DFT results

| crystal | space group | method | atomic volume [Å³/atom] |
|---|---|---|---|
| Ag2H4Pd | I4/mmm | PBE | 10.9 |